Calculated properties

Crystal & Functional & Remark & Result \\
\hline
reaction Mo(CH3)Cp2Cl* → MoCp2Cl* + CH3* on Mo(110) & harmonic transition-state theory on rev-vdW-DF2 & this method missed its lab check on barriers; the barrier may be far too high, as the path may not begin at the reactant's lowest pose; no saddle was found on the path & lg(k$_{fwd}$/s⁻¹) at 200 °C 7.1; lg(k$_{fwd}$/s⁻¹) at 300 °C 8.1; lg(k$_{fwd}$/s⁻¹) at 400 °C 8.8; 300 °C reverse rate constant per site at unit coverages, log10(k/s⁻¹) 5.6 \\
step Zn(C$_{2}$H$_{5}$)(ad) + H(ad) → C$_{2}$H$_{6}$(ad) + Zn(ad) on the Cu (111) facet & harmonic transition-state theory on optB88-vdW//rev-vdW-DF2 & the same calculation in rev-vdW-DF2 missed its lab check on barriers & log10 of the forward rate constant in s⁻¹ at 200 °C, per site at unit coverages -2.3; log10 of the forward rate constant in s⁻¹ at 300 °C, per site at unit coverages 0.4; log10 of the forward rate constant in s⁻¹ at 400 °C, per site at unit coverages 2.3; 300 °C reverse rate constant per site at unit coverages, log10(k/s⁻¹) -3.6 \\